r²SCAN gives a (1 0 -3)-oriented surface of Sc7Ti2TaN10 (space group P2/m) a surface energy σ of 1.5 J m-2.

r2SCAN+rVV10 predicts that SrIr2Ge2 (space group I4/mmm) has a compression modulus of 113 GPa.

r²SCAN predicts that RbSnGe2As3 (space group Pnma) has a theoretical density of 4.62 g/cm³, a decomposition energy ΔEd (compound minus competing phases) of -4 meV/atom and a cohesive energy per atom of 3.19 eV per atom.

r2SCAN+rVV10 gives a (0001)-oriented surface of NbS2 (space group R-3m) a work function of 5.5 eV.

r2SCAN+rVV10 gives W3Sb (space group Pm-3n) a V/N of 17 Å³ per atom.

r²SCAN predicts that Na2LiTaNb2O6 (space group R3m) has a shear modulus of elasticity of 93 GPa and a Young's modulus (Y) of 235 GPa.

r2SCANh predicts that KHI2 (space group Pnnm) has a theoretical minimum direct band gap of 5.17 eV, a theoretical Eg^SOC of 4.91 eV, a theoretical density of 2.97 g/cm³ and a decomposition energy ΔEd (compound minus competing phases) of 24 meV/atom.

r2SCAN's bands fitted to HSE06's (with spin-orbit coupling) gives Bi2Nb3Te5 (space group I-43m) (temperature: 600, bands: hse06, carriers: holes, doping: 19) a band gap used in the calculation (HSE06 with spin-orbit coupling) of 0.85 eV.

r²SCAN gives CuAl4 (space group I4/mmm) a theoretical density of 3.84 g/cm³, a decomposition energy ΔEd (compound minus competing phases) of 55 meV/atom, a cohesive energy per atom of 3.72 eV per atom and an electronic density of states at the Fermi level N(EF) of 0.34 per eV per atom.

r2SCAN+rVV10 predicts that a (01-18)-oriented surface of VO(OH) (space group R3m) has a surface energy σ of 1.1 J m-2.

Boltzmann equation in r2SCAN+U, with Hg's mass set to 23 predicts that HgNiO2 (space group R-3m) (temperature: 300, mass of: Hg, mass: 23.0) (remark: without scattering by spins) has a b-axis κL at 300 K (r2SCAN+U, phonon BTE, one element's mass altered) of 21.98 W/(m K) and a κph ∥ c (300 K, phonon BTE, r2SCAN+U, mass of one atomic species changed) of 28.31 W/(m K).

r²SCAN predicts that CuBS2 (space group I-42d) has a theoretical density of 4.09 g/cm³, a decomposition energy ΔEd (compound minus competing phases) of -15 meV/atom and a cohesive energy per atom of 4.43 eV per atom.

r2SCAN+rVV10 predicts that ordered Zr0.5Ti0.5O2 (space group C2/c) has a maximum M2 (longitudinal acoustic mode) of 1.40 10⁻¹⁵ s³/kg, a largest Brillouin scattering figure of merit n⁷p²/ρv of 171 10⁻⁹ m² s/kg, an orientation-averaged dn/dp of 0.26 10⁻³ per GPa and a largest stress-optical coefficient of 7.70 per TPa.

PBEsol gives RuRh3Be16Al4 (space group P-43m) a phonon-limited electrical resistivity at 300 K in the lowest-resistivity direction of 17.06 μΩ-cm, a resistivity anisotropy ρ_max/ρ_min of 1.00, a phonon contribution to the electrical resistivity at 77 K (Ziman formula) of 0.79 μΩ-cm, a temperature coefficient of resistivity (TCR) due to electron-phonon scattering at 300 K of 0.528 % per K, a Drude scattering time τ at 300 K of 32.1 fs and a plasma frequency (PBEsol) of 2.99 eV.

HSE06 gives AgScTe2 (space group C2/m) a net magnetization of 0.0 μB/atom.

r2SCAN+rVV10 predicts that CuBe2BS4 (space group Pmn21) has a V/N of 14 Å³ per atom.